Computed values

Within HSE06, the (100) surface of Fe2PtNi (space group I-4m2) (5.5 Å film) is found to have a density of states within about 0.2 eV of the Fermi energy of 0.229 states/eV per atom, a spin polarization ratio near the Fermi energy of 0.19 % and a largest local magnetic moment (spin contribution) of 3.432 μB.